First-principles data

compound & symmetry & case & functional & result & expt. \\
\hline
GaInSc2O6 & P-3m1 & - & PBEsol & B_0 168 GPa & - \\
rutile MgF2 & P42/mnm & (110) surface, 9.8 Å film & PBE0 & electron affinity 1.94 eV & - \\
wurtzite HgS(11-20) surface & - & 4.2 Å film & HSE06 & computed energy band gap 2.40 eV & bulk HgS (cinnabar (alpha), P3121): band gap 2.1 eV (direct) \\
NiIrGe2 & Pmn21 & - & PBE & average DOS within approximately ±0.2 eV of the Fermi level 0.198 states/eV per atom & - \\